{"compound": "Ge2Hf3", "space_group": "P4/mbm, No. 127", "system": "dilute-limit Ti incorporation", "method": "DFT-r2SCAN", "remark": "it replaces Hf", "heat of solution at saturation [eV]": 0.37, "change of volume [Å³ per solute atom]": -4.1}
{"compound": "trigonal Te", "space_group": "P3_121, No. 152", "system": "lattice vacancy (V_Te)", "method": "r²SCAN+rVV10 with HSE06 band edges", "remark": "further charges may be stable", "transition level above valence band (0/-2) [eV]": 0.18, "transition level below conduction band (0/-2) [eV]": 0.43}
{"compound": "Al2Cu2STe3(110) surface", "space_group": "C2, No. 5", "system": "Cu termination above Te, from the bulk band edges", "method": "r²SCAN+rVV10", "ionization energy [eV]": 4.99}
{"compound": "Cd2HgMgSe4", "space_group": "I-42m, No. 121", "system": "Cd vacancy (V_Cd)", "method": "r²SCAN+rVV10 with HSE06 band edges", "remark": "further charges may be stable", "transition level above valence band (-1/-2) [eV]": 0.92, "transition level below conduction band (-1/-2) [eV]": 0.69}
{"compound": "O5SrTi2(010) surface", "space_group": "Cmcm, No. 63", "system": "2 O termination above Sr, from the bulk band edges", "method": "DFT-r2SCAN", "ionization energy [eV]": 6.05}
{"compound": "Br2ClIn", "space_group": "C2, No. 5", "method": "DFT-HSE06", "theoretical layer band gap [eV]": 4.47}
{"compound": "Fe2O9Sr3W(001) surface", "space_group": "C2/m, No. 12", "system": "a half-occupied layer of Fe2O2 termination above O", "method": "r²SCAN+U", "moment within spheres of topmost atoms (Fe) [μB]": 3.67}
{"compound": "B2O8Si2Sr(100) surface", "space_group": "Pnma, No. 62", "system": "O (out of 3 O) termination above 2 B, 2 O (out of 3 O), 2 O, Sr, 2 O, 2 Si, O, O, 2 Si, 2 O, Sr, 2 O and 3 O", "method": "DFT-r2SCAN", "empty surface states below conduction bottom [eV]": 0.38, "tensile surface stress averaged over directions [N/m]": 0.4}
{"compound": "Al7GaN8", "space_group": "Cm, No. 8", "system": "neutral N vacancy (V_N), Wyck. 4b, frac. coords. 0.15 0.25 0.17, N-rich environment", "method": "DFT-r2SCAN", "unrelaxed formation energy [eV]": 6.00, "change of net moment [μB]": 1}
{"compound": "As4Cd2GeSi(001) surface", "space_group": "I-4, No. 82", "system": "a half-occupied layer of As termination above CdGe, from the bulk band edges", "method": "r²SCAN+rVV10", "ionization energy [eV]": 5.18}
{"compound": "Ag2HgS4Si", "space_group": "Pmn2_1, No. 31", "system": "Al dopant on a Si site (Al_Si), at the defect's most favorable μ limit", "method": "r²SCAN with HSE06 band edges", "remark": "further charges may be stable", "formation energy with Fermi level in mid gap [eV]": 0.30}
{"compound": "Ga2Se2Te", "space_group": "I4_1md, No. 109", "system": "Pr dopant on a Ga site (Pr_Ga)", "method": "r²SCAN+rVV10 with HSE06 band edges", "remark": "4f levels left out", "transition level above valence band (+1/0) [eV]": 0.33, "transition level below conduction band (+1/0) [eV]": 2.19, "transition level above valence band (0/-2) [eV]": 2.11, "transition level below conduction band (0/-2) [eV]": 0.42}